First-principles data

La$_{2}$NiAlO$_{6}$ (P4/mmm) | MACE-MPA-0 (machine-learned potential) | volume: 11 Å³/atom